LC-ωPBE-D3(BJ)/SMD//B3LYP-D4 predicts that aqueous Ge–Si hydrolysis (cluster: GeH2(SiH3)-SiH3, model for: SiGe, reagent: H2O, assisting species: NH3) (explicit solvation by 3 extra waters, 1 molar etchant, direct channel, not via an adduct) (remark: this method missed its lab check; ωB97M-V's barriers for Ge and SiGe are far above those from measured etch rates) has a log10 of the per-bond transition state theory rate in s⁻¹ at 25 °C in 1 M etchant of -15.2.
r²SCAN predicts that Ni at the coincidence interface of Ir(111) with Al-terminated α-Al2O3(0001) (one solute atom per 0.77 nm², matched at 3:1 surface cells, rotated by 30°, Al2O3 strained by -1.1% and -1.1%) (remark: not checked against measurements; an idealized interface, with no sites tried inside the Al2O3; the cell's two interfaces act on each other across the thin layer) has a ΔE_seg for the most stable segregation site, bulk Ir substitutional reference (negative = attractive) of -0.32 eV.
r2SCAN+rVV10 predicts that the ligand transfer Cl* + HCOOH → HCOO* + HCl, which hands HCOO to a top Hf atom (originally bonded to 4 O and 3 Cl) on Cl-covered monoclinic HfO2(-111), 9.2 Cl atoms/nm² (1.31 nm² supercell) (remark: not checked against measurements; a far lower form of the product probably exists; includes the strain of a crowded layer) has a reaction energy with products still adsorbed, relative to the separated reactants of 0.45 eV.
RPBE//rev-vdW-DF2 gives the reaction Rh(CH2CHCHCH2)(Cp)* → Rh(cyclo[CCHCHCHCH])(CH2CHCHCH2)* + H* on Rh(211) precovered with 7.9 NH per nm² (supercell area of 1.78 nm²) (remark: it binds differently on the clean surface) a transition-state energy relative to that on the clean surface, both referenced to the gas phase of 3.47 eV.